Task: estimate the HSE result for an I-for-Te substitution (I_Te) (site 3 of 3) in Cu2SiTe3 (space group #9) (site fraction 1/18) (remark: doubtful: a hybrid seldom loses a moment, so this one has probably kept a false state from its start).
Answer: net spin moment of the cell 0.000 μB and largest spin moment on one atom 0.000 μB

Task: estimate the GGA-PBEsol result for a Ti-for-La substitution (Ti_La) in monoclinic lanthanum vanadate (site fraction 1/4).
Answer: net spin moment of the cell 1 μB and largest spin moment on one atom 0.315 μB

Task: estimate the r2SCAN+rVV10 result for an Au-for-Al substitution (Au_Al) in L12 trinickel aluminide (site fraction 1/8) (remark: doubtful).
Answer: net spin moment of the cell 8.496 μB

Q: What does r²SCAN give for an As-for-S substitution (As_S) in O3SZn4 (space group #121) (site fraction 1/4) (remark: doubtful)?
A: The net spin moment of the cell is 0.333 μB and the largest spin moment on one atom is 0.099 μB.

Task: estimate the GGA-PBEsol result for a Lu-for-Ag substitution (Lu_Ag) in tetragonal silver indium sulfide (x_Lu = 25%) (remark: doubtful).
Answer: net spin moment of the cell 0.291 μB and largest spin moment on one atom 0.071 μB

Task: estimate the r2SCAN+D3(BJ) result for a Ta-for-Mg substitution (Ta_Mg) in chalcopyrite magnesium germanium phosphide (x_Ta = 10%).
Answer: net spin moment of the cell 1 μB and largest spin moment on one atom 0.433 μB

Q: What does DD-RSH-CAM give for a Ge-for-As substitution (Ge_As) in AsAuS4 (space group #2) (x_Ge = 16.7%) (remark: doubtful)?
A: The net spin moment of the cell is 1 μB and the largest spin moment on one atom is 0.334 μB.

Task: estimate the r²SCAN result for Ti substituting for Sc in KSc2F7 (space group Cmmm) (25% Ti).
Answer: net spin moment of the cell 1 μB and largest spin moment on one atom 0.907 μB

Task: estimate the SCAN result for a Ta-for-Te substitution (Ta_Te) in β-tellurium trioxide (x_Ta = 25%).
Answer: net spin moment of the cell 1 μB and largest spin moment on one atom 0.133 μB

Q: What does r²SCAN give for a Co-for-Si substitution (Co_Si) in FeSi-type ruthenium monosilicide (site fraction 1/16) (remark: doubtful: the moment doesn't fit the electron count, so bands are partly filled on this k-mesh)?
A: The net spin moment of the cell is 4.472 μB and the largest spin moment on one atom is 2.299 μB.

Q: What does r²SCAN give for a Ge-for-As substitution (Ge_As) in scheelite-type lanthanum arsenate (site fraction 1/4)?
A: The net spin moment of the cell is 1 μB and the largest spin moment on one atom is 0.173 μB.

Task: estimate the LDA result for a Pd-for-Sb substitution (Pd_Sb) (5-fold site) in stibnite antimony trisulfide (space group #62) (site fraction 1/16).
Answer: net spin moment of the cell 1 μB and largest spin moment on one atom 0.302 μB